crystal, space group, theory, V/N [A^3/atom]
BaSr4Nb5O15, "P4/mmm, no. 123", r2SCAN, 13.3
BaAg4Sn6, P-6m2, r2SCAN, 25.2